Computed values

Cr₂MnCo (space group #99) by r²SCAN => density of electronic states at ε_F 0.38 per eV per atom
Ca₂GaGe (space group #11) by r²SCAN => density of electronic states at ε_F 0.37 per eV per atom
Ta₈WMo₂ (space group #12) by r²SCAN => density of electronic states at ε_F 0.82 per eV per atom
MoCo2Zn2 (space group Cmmm) by r²SCAN => density of electronic states at ε_F 0.49 per eV per atom
Cu₁₂Ga₃Ge (space group #123) by r²SCAN => density of electronic states at ε_F 0.29 per eV per atom
BaAg₃ (space group #166) by r²SCAN => density of electronic states at ε_F 0.35 per eV per atom
Sc3Ir2Zn (space group Cmmm) by r²SCAN => density of electronic states at ε_F 0.52 per eV per atom
Nb4Ga2C (space group Fd-3m) by r²SCAN => density of electronic states at ε_F 0.32 per eV per atom
Y₃RuBi (space group #11) by r2SCAN+rVV10 => density of electronic states at ε_F 0.56 per eV per atom
NiRu₃As₈ (space group #10) by r²SCAN => density of electronic states at ε_F 0.38 per eV per atom
Mn₂Pd₈As (space group #123) by r²SCAN => density of electronic states at ε_F 0.31 per eV per atom
BaAuN (space group #12) by r2SCAN+rVV10 => density of electronic states at ε_F 0.14 per eV per atom
Hf₆ZnSn₂ (space group #189) by r²SCAN => density of electronic states at ε_F 0.69 per eV per atom
ScAu₂In (space group #123) by r²SCAN => density of electronic states at ε_F 0.38 per eV per atom
Sc₅PdGa₂ (space group #140) by r²SCAN => density of electronic states at ε_F 0.70 per eV per atom
AgAu₄Ga (space group #74) by r²SCAN => density of electronic states at ε_F 0.29 per eV per atom
YSc5Sb6 (space group C2/m) by r2SCAN+rVV10 => density of electronic states at ε_F 0.14 per eV per atom
In7GaBi4 (space group C2/m) by r2SCAN+rVV10 => density of electronic states at ε_F 0.42 per eV per atom
PbCr₃S₅ (space group #12) by r²SCAN => density of electronic states at ε_F 0.23 per eV per atom
Nb3Rh2Pt (space group P4/mmm) by r²SCAN => density of electronic states at ε_F 0.79 per eV per atom
HfAgAu₆ (space group #12) by r²SCAN => density of electronic states at ε_F 0.36 per eV per atom
HfZr₃N₂ (space group #164) by r²SCAN => density of electronic states at ε_F 0.68 per eV per atom
Zr₈MoSn₂ (space group #71) by r²SCAN => density of electronic states at ε_F 0.95 per eV per atom
Ba2Ca3Au4 (space group P21/c) by r²SCAN => density of electronic states at ε_F 0.54 per eV per atom
NbCoRhPd (space group #47) by r²SCAN => density of electronic states at ε_F 0.40 per eV per atom
Fe₂RuZnN (space group #123) by r²SCAN => density of electronic states at ε_F 0.55 per eV per atom
Mg₅Ag₆Al (space group #71) by r²SCAN => density of electronic states at ε_F 0.26 per eV per atom
Y₃MgZn₄ (space group #166) by r²SCAN => density of electronic states at ε_F 0.53 per eV per atom
Mg₂RhAu (space group #225) by r²SCAN => density of electronic states at ε_F 0.53 per eV per atom
LaRu (space group #194) by r²SCAN => density of electronic states at ε_F 0.46 per eV per atom
Mo₂AsS₂ (space group #11) by r²SCAN => density of electronic states at ε_F 0.32 per eV per atom
FeCo₂ (space group #12) by r²SCAN => density of electronic states at ε_F 0.67 per eV per atom